Relaxed structures from a DFT study of an uncharged 180° domain wall in an SnS-type monolayer of Pb2SSe (Pb and S above, Pb and Se below); two walls per 10 cells

They can include metastable forms, forms that only their symmetry keeps from distorting, and reference structures, such as a clean host or a free molecule. Many lattices were held, and may come from another functional.

A free-standing sheet (12 Pb, 6 S and 6 Se atoms), relaxed in r2SCAN+rVV10:
24
Lattice="4.3158 0 0 0 25.6856 0 0 0 17" pbc="T T F"
Pb 2.352 2.14 7.076
Pb 2.352 6.421 7.076
Pb 2.352 10.702 7.076
Pb 2.352 14.983 7.076
Pb 2.352 19.264 7.076
Pb 2.352 23.545 7.076
Se 0.142 0 7.151
Se 0.142 4.281 7.151
Se 0.142 8.562 7.151
Se 0.142 12.843 7.151
Se 0.142 17.124 7.151
Se 0.142 21.405 7.151
S 2.277 2.14 9.75
S 2.277 6.421 9.75
S 2.277 10.702 9.75
S 2.277 14.983 9.75
S 2.277 19.264 9.75
S 2.277 23.545 9.75
Pb 0.32 0 9.924
Pb 0.32 4.281 9.924
Pb 0.32 8.562 9.924
Pb 0.32 12.843 9.924
Pb 0.32 17.124 9.924
Pb 0.32 21.405 9.924

A free-standing sheet (12 Pb, 6 S and 6 Se atoms), relaxed in r2SCAN+rVV10:
24
Lattice="4.3158 0 0 0 25.6856 0 0 0 17" pbc="T T F"
Se 0.193 0 7.143
Pb 2.352 2.14 7.085
Se 0.195 4.281 7.143
Pb 2.356 6.422 7.085
Se 0.196 8.562 7.143
Pb 2.356 10.702 7.085
Se 0.195 12.843 7.143
Pb 2.352 14.983 7.085
Se 0.193 17.124 7.143
Pb 2.347 19.264 7.085
Se 0.192 21.405 7.143
Pb 2.347 23.545 7.085
S 2.352 2.14 9.758
S 2.354 6.421 9.758
S 2.354 10.702 9.758
S 2.352 14.983 9.758
S 2.35 19.264 9.758
S 2.35 23.545 9.758
Pb 0.192 0 9.915
Pb 0.196 4.281 9.915
Pb 0.203 8.562 9.916
Pb 0.196 12.843 9.915
Pb 0.192 17.124 9.915
Pb 0.185 21.405 9.916

A free-standing sheet (20 Pb, 10 S and 10 Se atoms), relaxed in r2SCAN+rVV10:
40
Lattice="4.3158 0 0 0 42.8093 0 0 0 17" pbc="T T F"
Pb 2.352 2.14 7.076
Pb 2.352 6.421 7.076
Pb 2.352 10.702 7.076
Pb 2.352 14.983 7.076
Pb 2.352 19.264 7.076
Pb 2.352 23.545 7.076
Pb 2.352 27.826 7.076
Pb 2.352 32.107 7.076
Pb 2.352 36.388 7.076
Pb 2.352 40.669 7.076
Se 0.142 0 7.151
Se 0.142 4.281 7.151
Se 0.142 8.562 7.151
Se 0.142 12.843 7.151
Se 0.142 17.124 7.151
Se 0.142 21.405 7.151
Se 0.142 25.686 7.151
Se 0.142 29.966 7.151
Se 0.142 34.247 7.151
Se 0.142 38.528 7.151
S 2.277 2.14 9.75
S 2.277 6.421 9.75
S 2.277 10.702 9.75
S 2.277 14.983 9.75
S 2.277 19.264 9.75
S 2.277 23.545 9.75
S 2.277 27.826 9.75
S 2.277 32.107 9.75
S 2.277 36.388 9.75
S 2.277 40.669 9.75
Pb 0.32 0 9.924
Pb 0.32 4.281 9.924
Pb 0.32 8.562 9.924
Pb 0.32 12.843 9.924
Pb 0.32 17.124 9.924
Pb 0.32 21.405 9.924
Pb 0.32 25.686 9.924
Pb 0.32 29.966 9.924
Pb 0.32 34.247 9.924
Pb 0.32 38.528 9.924

A free-standing sheet (20 Pb, 10 S and 10 Se atoms), relaxed in r2SCAN+rVV10:
40
Lattice="4.3158 0 0 0 42.8093 0 0 0 17" pbc="T T F"
Se 0.19 0 7.139
Pb 2.352 2.14 7.077
Se 0.198 4.281 7.139
Pb 2.381 6.421 7.08
Se 0.204 8.562 7.149
Pb 2.395 10.702 7.084
Pb 2.395 14.983 7.084
Se 0.204 17.124 7.149
Pb 2.381 19.265 7.08
Se 0.198 21.405 7.139
Pb 2.352 23.545 7.077
Se 0.19 25.685 7.139
Pb 2.323 27.826 7.08
Se 0.184 29.967 7.149
Pb 2.309 32.107 7.084
Pb 2.309 36.388 7.084
Se 0.184 38.528 7.149
Pb 2.323 40.669 7.08
Se 0.206 12.843 7.155
Se 0.182 34.247 7.155
S 2.352 2.14 9.75
S 2.343 6.413 9.754
S 2.341 10.698 9.759
S 2.341 14.987 9.759
S 2.343 19.272 9.754
S 2.352 23.545 9.75
S 2.361 27.818 9.754
S 2.363 32.103 9.759
S 2.363 36.392 9.759
S 2.361 40.677 9.754
Pb 0.135 0.003 9.912
Pb 0.253 4.278 9.912
Pb 0.337 8.558 9.922
Pb 0.362 12.843 9.927
Pb 0.337 17.128 9.922
Pb 0.253 21.408 9.912
Pb 0.135 25.682 9.912
Pb 0.051 29.962 9.922
Pb 0.026 34.247 9.927
Pb 0.051 38.533 9.922
